RPBE-D3//r2SCAN+rVV10 run on Ti(NMe2)4 adsorbed on bare β-Si3N4(0001), coverage 0.67 per nm², intact (remark: not checked against measurements; the surface is metastable, as it has a lower form; at best metastable, as a reacted form is lower in r2SCAN+rVV10) finished: adsorption energy (negative if bound) = -5.01 eV
RPBE-D3//r2SCAN+rVV10 run on PH3 adsorbed on bare α-Al2O3(1-102), coverage 0.82 per nm², intact (remark: not checked against measurements) finished: adsorption energy (negative if bound) = -0.83 eV
rev-vdW-DF2 run on SiH2I2/NiSi(111) adsorption system (Ni/Si-terminated, 1.7 CH2CHCH2/nm² preadsorbed), 1.16 nm² cell (remark: this method missed its lab check on clean surfaces; an adsorbed state may be short-lived; it may split as it lands) finished: adsorption energy (negative if bound) = -0.64 eV
RPBE//rev-vdW-DF2 run on Al(N(CH3)2)2(Me-amd) adsorbed on Al-terminated Ni2Al3(10-11), Me-amd: N,N'-dimethylacetamidinate (remark: the same calculation in rev-vdW-DF2 missed its lab check) finished: adsorption energy (negative if bound) = -0.77 eV, formation energy (against Al(s), CH4(g), NH3(g) and H2(g)) = 7.96 eV
r2SCAN+rVV10//rev-vdW-DF2 run on CH2CF2 adsorbed on the Rh (100) facet (remark: the same calculation in rev-vdW-DF2 missed its lab check) finished: adsorption energy (negative if bound) = -1.69 eV, formation energy (against CH4(g), HF(g) and H2(g)) = 2.37 eV
r2SCAN+rVV10 run on Si2Cl6 adsorbed on bare GaN(10-10), coverage 1.01 per nm², intact (remark: not checked against measurements; partly dissociated, with a bond stretched by over 18%; at best metastable, as a reacted form is lower in r2SCAN+rVV10) finished: adsorption energy (negative if bound) = -2.47 eV
r2SCAN+rVV10 run on SiMe2(NMe2)2 adsorbed on bare Pd(111), coverage 0.95 per nm², intact (remark: this method missed its lab check) finished: adsorption energy (negative if bound) = -1.96 eV
RPBE//rev-vdW-DF2 run on atomic F adsorbed on Si-terminated tetragonal WSi2(112) precovered with 12.1 F per nm², 1.24 nm² cell (remark: the same calculation in rev-vdW-DF2 missed its lab check on clean surfaces; the surface itself rearranges; the layer has a lower arrangement that the search missed; the search may have missed a lower arrangement of the layer; may include a further rebuilding of the surface) finished: adsorption energy (negative if bound) = -4.18 eV, change in adsorption energy from the clean surface (positive if weaker) = 1.08 eV
r2SCAN+rVV10//rev-vdW-DF2 run on AlH3(N(CH3)3) on Al/Co-terminated CoAl(110) with 3.3 PF3 nm⁻² preadsorbed, 0.91 nm² cell (remark: the same calculation in rev-vdW-DF2 missed its lab check on clean surfaces; the slab's lower magnetic state isn't used) finished: adsorption energy (negative if bound) = -3.91 eV
rev-vdW-DF2 run on HCOOH adsorbed on Mo(321) precovered with 1.2 C6H6 per nm², 1.67 nm² cell (remark: this method missed its lab check on clean surfaces) finished: adsorption energy (negative if bound) = -1.82 eV
optB88-vdW//rev-vdW-DF2 run on Al(C2H5)Cl2 adsorbed on Al-terminated NiAl(100) (remark: the same calculation in rev-vdW-DF2 missed its lab check) finished: adsorption energy (negative if bound) = -2.69 eV, formation energy (against Al(s), CH4(g), HCl(g) and H2(g)) = -3.70 eV
rev-vdW-DF2 run on NH3 adsorbed on the Ru(0001) surface precovered with 13.8 × 10^14 O atoms/cm², 1.02 nm² cell (remark: this method missed its lab check on clean surfaces) finished: adsorption energy (negative if bound) = -0.65 eV, change in adsorption energy from the clean surface (positive if weaker) = 0.53 eV